{"compound": "orthorhombic CaF₆Mg₂", "space_group": "Pnma", "method": "r²SCAN+U, scaled to measurement", "r2SCAN+U-derived photon energy of Mn(II) emission [eV]": 2.48}
{"compound": "CsCdPO4", "space_group": "I-4", "method": "r²SCAN+U, scaled to measurement", "r2SCAN+U-derived photon energy of Mn(II) emission [eV]": 2.49}